DFT results

[TASK] extra F atom at an interstitial site near the amorphous Al2O3/amorphous InGaZn4O7 interface, in amorphous Al2O3, 0.1 Å away from interface 1, relaxed coordination 1 × Al + 1 × Zn in charge state +1 and 2 × Al in charge state -1 (remark: one site in one model; one charge is only metastable; the glass itself may hold the carrier; includes a wider rearrangement of the stack; involves a charge at which the stack's own anions bond to each other; the defect moves or rebonds away from this site; not converged with the cell's size; the same calculation in HSE06 missed its lab check): (+1/0) charge transition level above the VBM of amorphous InGaZn4O7 = -0.27 eV, (+1/-1) charge transition level above the VBM of amorphous InGaZn4O7 = -0.32 eV
[HISS] tungsten on the zinc site near the interface of a-HfO2 on a-InGaZn4O7, in the amorphous HfO2, 0.3 Å away from interface 1 (remark: one site in one model; one charge is only metastable; includes a wider rearrangement of the stack; the same calculation in HSE06 missed its lab check): (+3/+2) charge transition level above the VBM of amorphous InGaZn4O7 = 4.07 eV